DFT results

Formula; Space group; Case; Theory; Energy in BEEF-vdW above the mixture of its competing phases [meV per atom]
B1 Re1 W1; P4/mbm; compare: mixture; BEEF-vdW against the same mixture relaxed again; 45